Ni2AsI (space group R3m), at 0.5 GPa by rev-vdW-DF2 → density of states N(E) averaged over approximately E_F ± 0.2 eV 1.089 states/eV per atom, mean Fermi speed 2.686 10⁵ m/s